First-principles data

Heusler LuAu$_{2}$In, Sc substituting for Lu, 25% Sc by SCAN => density of states within about 0.4 eV of the Fermi level 0.343 states/eV per atom
cubic Mg$_{2}$AgZn (space group Fm$\bar{3}$m, cubic), Cd substituting for Ag, 1 in 8 by DFT-r2SCAN => density of states within about 0.4 eV of the Fermi level 0.273 states/eV per atom
orthorhombic Sr$_{2}$Ca$_{2}$InBi (space group Pmm2, orthorhombic) by SCAN => density of states within about 0.4 eV of the Fermi level 0.625 states/eV per atom
tetragonal V$_{2}$Al$_{5}$ (space group P4/mbm, tetragonal) by DFT-PBE => density of states within about 0.4 eV of the Fermi level 0.594 states/eV per atom
orthorhombic Si$_{4}$CGe$_{3}$ (space group Amm2, orthorhombic), As substituting for Ge (site 2 of 2), 1 in 12 by AM05 => density of states within about 0.4 eV of the Fermi level 0.130 states/eV per atom
B2 cobalt monoaluminide, Ni substituting for Co, 12.5% Ni by DFT-PBEsol (remark: doubtful) => density of states within about 0.4 eV of the Fermi level 0.497 states/eV per atom
trigonal TiMoSSe$_{3}$ (space group P3m1, trigonal) by GFN1-xTB (tight binding) (remark: doubtful: it relaxed to a cell whose proportions differ from the given one's by over 8%) => density of states within about 0.4 eV of the Fermi level 0.483 states/eV per atom
tetragonal Mg$_{2}$PtAg (space group P4/mmm, tetragonal), neutral vacant Pt site, 32-atom cell by DFT-PBEsol => density of states within about 0.4 eV of the Fermi level 0.333 states/eV per atom
trigonal SnSiGe$_{2}$ (space group P3m1, trigonal) by DFT (LDA) => density of states within about 0.4 eV of the Fermi level 0.074 states/eV per atom
hexagonal ZrMoN$_{2}$ (space group P$\bar{6}$m2, hexagonal), neutral vacant Mo site, 32-atom cell by DFT-PBEsol => density of states within about 0.4 eV of the Fermi level 0.425 states/eV per atom
monoclinic Ag$_{3}$Cu$_{3}$Sn$_{2}$ (space group Pm, monoclinic), Cd substituting for Ag (site 3 of 3), 1 in 12 by DFT-PBEsol => density of states within about 0.4 eV of the Fermi level 0.242 states/eV per atom
monoclinic SnPtTe$_{4}$ (space group P2/m, monoclinic) by DFT (LDA) => density of states within about 0.4 eV of the Fermi level 0.401 states/eV per atom